Simulation summary

Compound	Case	Functional	Remark	Core-level Zr 3d binding-energy shift (relative to the perfect crystal) [eV]
monoclinic O$_2$Zr	vacancy–gallium defect pair (V$_{\mathrm{O}}$–Ga$_{\mathrm{Zr}}$), charge +1, on the O site with 3 Zr at 2.05 to 2.16 Å, atom: Zr with 6 O at 2.04 to 2.24 Å, 2.2 Å from the defect	PBEsol ΔSCF on r2SCAN geometries	such values missed their lab check, which had only other elements	0.35